* L12 Ir3Ti: vdW-DF3-opt1 mean density of states in a window of roughly ±0.2 eV centred on EF 0.702 states/eV per atom, ⟨vF⟩ 4.835 10⁵ m/s
* SnNiCuSc [F-43m, no. 216], constrained to the ScPtNiSn lattice: PBEsol mean density of states in a window of roughly ±0.2 eV centred on EF 0.447 states/eV per atom, ⟨vF⟩ 4.347 10⁵ m/s, largest on-site spin moment 0.000 Bohr magnetons, free-carrier plasma energy averaged over all directions 3.870 eV, (ρλ)_avg over directions 15.54 10⁻¹⁶ Ω m²